DFT results

When Mn solute at the Σ9 (114)[1-10] STGB in fcc Cu (substituted for Cu, areal solute concentration 0.92 atoms/nm²) is calculated with r2SCAN meta-GGA (remark: a lower structure may exist), the Q_Bader of solute Mn is 0.76 e and the μ(Mn solute) is 4.06 μB.